We ran PET-OMat-S (machine-learned potential) on CaIr4Si2 [P42/mnm] and found that its enthalpy of formation is -0.65 eV per atom.
We ran BEEF-vdW on the (110) surface of FeRh5Ga4 [P4/mmm] (4.2 Å film) (remark: doubtful) and found that its spin polarization P close to the Fermi level is -22.26 %.
When Al substituting for Mg in MgHg2Zn2Te5 [I-4m2] (1 in 5) is calculated with optB88-vdW, the calculated highest occupied to lowest unoccupied eigenvalue gap is 0.000 eV.
When substitutional lithium on the copper site (LiCu) in TiAgCu4 [F-43m, No. 216] (on 1 of 16 sublattice sites) is calculated with hybrid DFT (HSE06), the average DOS within approximately ±0.4 eV of the Fermi level is 0.414 states/eV per atom.
When a film, in (10-10) orientation, of MgPdGa (~8 Å thick, indexed on the ordered crystal's axes, outermost Ga replaced by Y) is calculated with hybrid DFT (HSE06), the calculated E_gap is 0.00 eV.
When Sc2Rh4Ag2B [I4/mmm] is calculated with BEEF-vdW, the average DOS within approximately ±0.4 eV of the Fermi level is 0.398 states/eV per atom.
When the (11-20) surface of PdCu2Sn2 [P-6m2] (4.4 Å film) is calculated with DFT (PBEsol), the average DOS within approximately ±0.2 eV of the Fermi level is 0.397 states/eV per atom.
When KTmS2 [R-3m, No. 166] is calculated with DFT (r2SCAN), the net spin moment is 0.50 μB per atom.
We ran vdW-DF on substitutional germanium on the oxygen site (Ge_O) (1-fold site) in α-vanadium(V) oxide [Pmmn, No. 59] (on 1 of 20 sublattice sites) and found that its total spin magnetic moment of the cell is 4 Bohr magnetons and its largest single-site spin moment (m_max) is 0.869 Bohr magnetons.
When substitutional manganese on the nickel site (MnNi) (next to 3 Cr and 9 Ni) in CrNi5 [P-62m, No. 189] (on 1 of 30 sublattice sites) is calculated with r²SCAN+rVV10 (remark: doubtful: it includes the strain energy of another functional's geometry), the ΔE_sub is -0.05 eV.
When MgRh5Zn4 [P4/mmm] is calculated with DFT (PBEsol), the enthalpy of formation is -0.37 eV per atom.
We ran DFT (r2SCAN) on a neutral platinum-site vacancy (VPt) in La4Pt [I4/m, No. 87] (supercell of 25 atoms) and found that its average DOS within approximately ±0.4 eV of the Fermi level is 1.319 states/eV per atom.